Computed values

Calculations on a 2D sheet of rhombohedral GeSb2Se2Te2 (space group R3m) (1L nanosheet) with optB88-vdW yield a calculated E_g^dir of 0.394 eV.
Calculations on a 2D sheet of monoclinic MoS5SeW2 (space group Cm) (1L nanosheet) with LDA yield a calculated E_g^dir of 1.745 eV.
Calculations on trigonal AsIn2P (space group P3m1) with HSE06@PBE yield a calculated E_g^dir of 0.746 eV.
With PBE+D3, we obtain for the zinc-blende tin carbide (110) surface (7.1 Å layer with hydrogen surface passivation) a calculated E_g^dir of 2.168 eV.
With PBEsol, we obtain for a slab cut parallel to the (10-10) plane of silica (SiO2) (thickness ~7 Å, S replacing the outermost O atoms) a calculated E_g^dir of 1.375 eV.
With HSEsol, we obtain for the trigonal CdHgSeTe (11-20) surface (space group P3m1) (6.8 Å thick layer) a calculated E_g^dir of 2.015 eV.
With PBE+D4, we obtain for the α-gallium nitride (10-10) surface (8.3 Å thick layer) a calculated E_g^dir of 1.668 eV. As measured, bulk GaN (hexagonal, P63mc) has a band gap of 3.4 eV.
With r2SCAN, we obtain for the (10-10) face of trigonal mercury telluride (HgTe) (space group P3221) (17.8 Å thick layer) a calculated E_g^dir of 1.026 eV. In the lab, bulk HgTe (zincblende, F-43m) shows a band gap of 0.0 eV (298 K, zero-gap, direct).
With PBE, we obtain for the α-quartz beryllium fluoride (0001) surface (space group P3121) (5.3 Å thick layer) a calculated E_g^dir of 7.029 eV.
With PBE+D3, we obtain for the (010) surface of SrCa3O4 (space group C2/m) (6.9 Å film) a calculated E_g^dir of 2.231 eV.
With HSE06@PBE, we obtain for a sheet of β-GaS (space group P63/mmc) (3 layers) a calculated E_g^dir of 2.892 eV. In experiments on bulk GaS (hexagonal, P63/mmc), the smallest direct gap is 3.05 eV.
With r2SCAN, we obtain for monoclinic Hf2S8SnTi (space group Cm) a calculated E_g^dir of 0.829 eV.
Calculations on trigonal AsBrZr (space group P3m1) with HSE06@PBE yield a calculated E_g^dir of 2.320 eV.
Calculations on a 2D sheet of monoclinic HfS4Zr (space group C2/m) (3 monolayers) with r2SCAN+rVV10 yield a calculated E_g^dir of 1.312 eV.
Calculations on InAl2P3 (space group Imm2) with PBEsol yield a calculated E_g^dir of 1.547 eV.
Calculations on the rhombohedral germanium telluride (11-20) surface (4.2 Å thick layer) with HSE06@PBE yield a calculated E_g^dir of 1.229 eV.
With HSE06@PBE, we obtain for the (100) surface of beta-Ga2O3 (space group C2/m) (11.9 Å film) a calculated E_g^dir of 3.943 eV. Experiment gives bulk Ga2O3 (β, C2/m) a smallest direct gap of 4.9 eV (ARPES).
Calculations on beta-CdH2O2 with r2SCAN yield a calculated E_g^dir of 2.645 eV.
With r2SCAN, we obtain for trigonal As2GaIn2P (space group P3m1) a calculated E_g^dir of 0.160 eV.
Calculations on the cuprite-type silver oxide (111) surface (10.9 Å thick layer) with LDA yield a calculated E_g^dir of 0.393 eV. Measurements on bulk Ag2O (Pn-3m) find a band gap of 1.2 eV (approximate value).
Calculations on the monoclinic SeTe8 (100) surface (space group C2) (3.7 Å thick layer) with LDA yield a calculated E_g^dir of 1.249 eV.
Calculations on the monoclinic GeO6Te2 (010) surface (space group P21/c) (10.3 Å thick layer) with r2SCAN yield a calculated E_g^dir of 3.010 eV.
With PBE0@PBE, we obtain for the zinc-blende GeSi (110) surface (5.9 Å layer with hydrogen surface passivation) a calculated E_g^dir of 2.820 eV.
With r2SCAN+D3(BJ), we obtain for monoclinic GaIn3Se4 (space group Cm) a calculated E_g^dir of 0.728 eV.